Within r2SCAN+rVV10, Mg5Te4Se [I-4] is found to have a shear modulus of 14 GPa and a Young's modulus of 37 GPa.

Zn2GeSiP4 [I-4] was studied in r2SCAN+rVV10, where its shear modulus equals 57 GPa and its Young's modulus equals 142 GPa.

Within r²SCAN, Mn2Ni [Pnma] is found to have a shear modulus of 58 GPa and a Young's modulus of 149 GPa.

Within r2SCAN+rVV10, γ-InSe is found to have a shear modulus of 16 GPa and a Young's modulus of 40 GPa.

Within r2SCAN+rVV10, Cu2CdGeTe2S2 [C2] is found to have a shear modulus of 25 GPa and a Young's modulus of 67 GPa.

BaPd2O4 [I41/a] was studied in r²SCAN, where its shear modulus equals 25 GPa and its Young's modulus equals 70 GPa.

Within r²SCAN, Ca3PdGe3 [C2/m] is found to have a shear modulus of 40 GPa and a Young's modulus of 99 GPa.

Within r²SCAN, LiLaAuGe2 [I-4m2] is found to have a shear modulus of 53 GPa and a Young's modulus of 132 GPa.

Within r2SCAN+rVV10, CaCuP [P6_3/mmc] is found to have a shear modulus of 59 GPa and a Young's modulus of 143 GPa.

Within r²SCAN, Na4TiO4 [Cmcm] is found to have a shear modulus of 23 GPa and a Young's modulus of 61 GPa.

Within r2SCAN+rVV10, In16Nb15MoO48 [P1] is found to have a shear modulus of 22 GPa and a Young's modulus of 54 GPa.

Zn3AlAsS3 [R3m] was studied in r²SCAN, where its shear modulus equals 38 GPa and its Young's modulus equals 97 GPa.

Within r2SCAN+rVV10, AgZn2F5 [Cmcm] is found to have a shear modulus of 21 GPa and a Young's modulus of 58 GPa.

Within r²SCAN, Cs2MgBr4 [Pnma] is found to have a shear modulus of 4 GPa and a Young's modulus of 12 GPa.

Within r²SCAN, Zr3TaN2 [P2_1/m] is found to have a shear modulus of 107 GPa and a Young's modulus of 273 GPa.

CaAg2O4 [I4_1/a] was studied in r²SCAN, where its shear modulus equals 49 GPa and its Young's modulus equals 129 GPa.

Ni3PtSi4 [P21/m] was studied in r²SCAN, where its shear modulus equals 91 GPa and its Young's modulus equals 234 GPa.

Within r²SCAN, Ca24CrRu5O36 [P-3] is found to have a shear modulus of 62 GPa and a Young's modulus of 158 GPa.

CaLu2O4 [Pnma] was studied in PBEsol, where its shear modulus equals 72 GPa and its Young's modulus equals 179 GPa.

Within r²SCAN, Rh3Al5 [Cmmm] is found to have a shear modulus of 75 GPa and a Young's modulus of 197 GPa.

HgCdTe2 [I-42d] was studied in r2SCAN+rVV10, where its shear modulus equals 13 GPa and its Young's modulus equals 36 GPa.

Within r2SCAN+U, Ce2FeO5 [Pnma] is found to have a shear modulus of 56 GPa and a Young's modulus of 150 GPa.

Pt5Ge [C2/m] was studied in r²SCAN, where its shear modulus equals 53 GPa and its Young's modulus equals 147 GPa.

Within r²SCAN, Y3Ni6Pb5 [Immm] is found to have a shear modulus of 41 GPa and a Young's modulus of 106 GPa.